formula & system & theory & energy of mixing from In3GaSe4 and In3GaS4 as such sheets [meV/atom] \\
\hline
In6Ga2Se3S5 & sheet & PET-OMat-S (machine-learned potential) & -1.920 \\